First-principles data

[r2SCAN+U, with Eu²⁺ and U = 5 eV] EuSO4 (P21/m): position of the lowest empty 4f level by r2SCAN+U = 13.3 eV, position of the highest filled 4f level by r2SCAN+U = 2.3 eV
[r2SCAN+U, with Eu²⁺ and U = 5 eV] SrEuS2 (P4/mmm): position of the lowest empty 4f level by r2SCAN+U = 11.2 eV, position of the highest filled 4f level by r2SCAN+U = 0.8 eV
[r2SCAN+U, with Eu²⁺ and U = 5 eV] Eu4PBr5 (C2/m): position of the lowest empty 4f level by r2SCAN+U = 9.3 eV, position of the highest filled 4f level by r2SCAN+U = -0.9 eV
[r2SCAN+U, with Eu²⁺ and U = 5 eV] Eu4N2HCl (R-3m): position of the lowest empty 4f level by r2SCAN+U = 10.5 eV, position of the highest filled 4f level by r2SCAN+U = 0.7 eV